DFT results

With r2SCAN, we obtain for K3LiBr4 (Pm-3m, cubic) an electron effective mass of 0.42 m_e.

Calculations on ScGaAl2N4 (P4mm, tetragonal) with MACE-MPA-0+D3(BJ) (machine-learned potential) yield an elastic constant C44 of 173.5 GPa, a νH of 0.239, an isotropic aggregate VP of 9.124 km s⁻¹, a speed of sound (shear waves, polycrystal) of 5.342 km s⁻¹ and a Debye temperature ΘD from the average sound velocity of 831.5 K.

Calculations on LaPt5 (P6/mmm, hexagonal) with PBEsol yield an enthalpy of formation of -0.73 eV per atom.

With GFN1-xTB (tight binding), we obtain for CuAu-ordered Ga2AsP an average volume per atom of 23.2 A^3/atom.